Q: What does HSEsol give for the (100) surface of Mg2Cd3STe4 (Imm2) (4.5 Å film)?
A: The EA is 3.12 eV.